Simulation summary

[r2SCAN+rVV10] vacuum-separated Hf0.5Zr0.5O2 (001) slab containing 6 cation planes and constructed from the antipolar orthorhombic structure (space group Pbca), hkl for a, b, c = 10.0, 5.2, 5.1 Å, Hf and Zr on alternating planes, no adsorbates, 1 Sr_Hf and 1 V_O in each 53 Å² surface cell, dopants in the first subsurface cation layer (remark: not checked against measurements; includes a lasting rearrangement of the host): effective coordination number averaged over Sr sites = 7.2, average Sr bond length = 2.504 Å, average Bader charge on the strontium atoms = 1.60 e, distance from the O vacancy to the nearest Sr atom = 1.63 Å, average bond vector change in regions remote from the dopants = 0.03 Å